Calculated properties

At the LAK on r2SCAN geometries level, a Ga atom (bonded to 4 O at 1.88 to 1.94 Å) in amorphous gallium-zinc oxide (2:1 Ga:Zn) (sample 3, generated by quenching, no defect introduced) (remark: such values missed their lab check; a learned potential made the glass) shows a ⁷¹Ga quadrupole coupling constant (C_Q) of 21.3 MHz.
At the LAK on r2SCAN geometries level, a Ga atom (bonded to 4 O at 1.83 to 1.88 Å) (the highest in coupling of 3 such) in amorphous gallium-zinc oxide (1:1 Ga:Zn) (sample 6, generated by quenching, no defect introduced) (remark: such values missed their lab check; a learned potential made the glass) shows a ⁷¹Ga quadrupole coupling constant (C_Q) of 10.8 MHz.
According to HSE06 on r2SCAN geometries, a Ga atom (bonded to 4 O; 2.76 Å from the defect) at interstitial H (charge -1; as H on metal; nearest metals Ga at 1.8 Å, In at 1.9 Å, Ga at 2.8 Å, Ga at 3.0 Å and Zn at 3.2 Å) in amorphous indium gallium zinc oxide with an atomic ratio of In:Ga:Zn = 1:4:1 (remark: such values missed their lab check; a learned potential made the glass; usually not the lowest form at this charge) has a ⁷¹Ga quadrupole coupling constant (C_Q) of 13.6 MHz.
According to r2SCAN with semicore states, a Ga atom (bonded to 5 O at 1.88 to 1.92 Å) in am-Ga₂O₃ (sample 5, generated by quenching, no defect introduced) (remark: such values missed their lab check; a learned potential made the glass) has a ⁷¹Ga quadrupole coupling constant (C_Q) of 14.7 MHz.